Formula; System; Theory; Remark; Activation energy from the adsorbed state [eV]; ΔE_TS (vs. separated reactants) [eV]
Si(100)-(2×1), with one Cl on each dimer atom; reaction Cl* + BuSH → SBu* + HCl (BuSH = butanethiol), 1.18 nm² cell; rev-vdW-DF2//r2SCAN+rVV10; "r2SCAN+rVV10 missed its lab check on barriers; the saddle covers only part of the step"; 0.62; 0.29
amorphous SiO2 with 4.1 OH per nm², carrying the product of O-H* + Mo(cht)(CO)3 → O-Mo(CO)3(cht·H)*; reaction Mo(CO)3(cht·H)* + H2 → Mo(CO)2(cht·H)(H2)* + CO, 1.45 nm² surface unit cell; r2SCAN+rVV10; "not checked against measurements; from a constrained structure, not a true saddle; one patch of a glass that a learned potential made; the slab has a lower form"; 1.21; 1.06